Computed values

GeSi11 [P3m1] / HSE06 hybrid DFT / computed smallest direct gap: 2.077 eV
V2NbMoO8 [Cmmm], biaxial ε∥ = -1%, (100) plane / DFT (PBE) / net magnetic moment μ: 0.32 μB/atom
HfTiTaN3 [P-3m1], -1.5% biaxial strain in the (0001) plane / DFT-LDA / density of states N(E) averaged over approximately EF ± 0.4 eV: 0.363 states/eV per atom / direction-averaged in-plane stress σip (positive for tension): -8.151 GPa
Ti2SiN4 [Cc] / DFT (PBEsol) / ρ_calc: 3.901 g/cm³ / average nearest-neighbor distance ⟨dNN⟩: 1.795 Å / lattice parameter along the a axis: 7.384 Å / lattice constant b: 9.105 Å / unit-cell edge length c: 5.739 Å / β angle of the conventional unit cell: 127.5 °